Calculated properties

- AgCd2GaS4 in I-42m, (100) surface, 14.4 Å film: PET-OMAD-S (machine-learned potential) surface energy 0.65 J/m²
- HfIr2Sc(1 1 0) surface in #123, 4.4 Å thick layer: TM (remark: doubtful: it includes the strain energy of another functional's geometry) surface energy 2.14 J/m²
- platinum digermanide (PtGe2) in #58, (1 1 0) face, 16.9 Å thick layer: BEEF-vdW (remark: doubtful: it includes the strain energy of another functional's geometry) surface energy 0.81 J/m²
- Al3TiZr2(10-10) surface in #194, 9.3 Å thick layer: EAM (force field) surface energy 1.17 J/m²
- C3Ti2V(1 0 0) surface in #139, 7.5 Å thick layer: hybrid DFT (HSE06) (remark: doubtful: it includes the strain energy of another functional's geometry) surface energy 3.66 J/m²
- MgSnSr(0 0 1) surface in #62, 8.7 Å thick layer: DFT (r2SCAN) surface energy 0.72 J/m²
- Ba2MgSn6(11-20) surface in #164, 10.4 Å thick layer: hybrid DFT (HSE06) (remark: doubtful: it includes the strain energy of another functional's geometry) surface energy 0.50 J/m²
- La2FePdO6 in R-3, (11-20) surface, 8.5 Å film: DFT-PBEsol (remark: not the ground state) surface energy 0.70 J/m²
- Ba6FO5(0 1 0) surface in #12, 17.4 Å thick layer: SevenNet-0 (machine-learned potential) surface energy 0.65 J/m²
- MoNi2Si2(1 0 0) surface in #127, 10.1 Å thick layer: hybrid DFT (HSE06) (remark: doubtful: it includes the strain energy of another functional's geometry) surface energy 2.61 J/m²
- Sc3Ga2N5 in Immm, (010) surface, 6.7 Å film: DFT (r2SCAN) surface energy 1.14 J/m²
- CaMnRuGe2 in I-4m2, (100) surface, 4.0 Å film: PET-OMat-S (machine-learned potential) surface energy 1.28 J/m²
- PdSiZr(10-10) surface in #189, 11.4 Å thick layer: r2SCAN+SOC (remark: doubtful: it includes the strain energy of another functional's geometry) surface energy 2.34 J/m²
- Mo8Ta2W(1 0 0) surface in #12, 15.5 Å thick layer: EAM (force field) surface energy 2.65 J/m²
- Mg2IrSi2 in P4/mbm, (100) surface, 6.2 Å film: HSE12s+SOC (remark: doubtful: it includes the strain energy of another functional's geometry) surface energy 1.63 J/m²
- CuIr4(1 0 1) surface in #87, 6.4 Å thick layer: MACE-MPA-0 (machine-learned potential) surface energy 2.66 J/m²
- HgF2 in Fm-3m, (110) surface, 3.9 Å film: MACE-MPA-0+D3(BJ) (machine-learned potential) surface energy 0.47 J/m²
- C2NTaTi2(10-10) surface in #164, 10.6 Å thick layer: DFT (r2SCAN) surface energy 3.59 J/m²
- CoO3Rb2(0 0 1) surface in #64, 13.0 Å thick layer: CHGNet 0.3.0 (machine-learned potential) (remark: not the ground state) surface energy 0.17 J/m²
- Ir5Sc4Ti(1 1 0) surface in #123, 4.4 Å thick layer: DFT-PBEsol surface energy 1.93 J/m²
- cadmium metastannate (CdSnO3) in #11, (0 1 0) face, 9.8 Å thick layer: hybrid DFT (HSE06) surface energy 1.08 J/m²
- cadmium sulfide (CdS) in #136, (1 1 0) face, 7.5 Å thick layer: DFT (LDA) (remark: doubtful: it includes the strain energy of another functional's geometry) surface energy 1.23 J/m²
- AlNSiTi(10-10) surface in #186, 9.8 Å thick layer: DFT (LDA) (remark: doubtful: it includes the strain energy of another functional's geometry) surface energy 1.48 J/m²
- InLu2Ni2(1 0 0) surface in #127, 3.6 Å thick layer: DFT-PBEsol surface energy 1.49 J/m²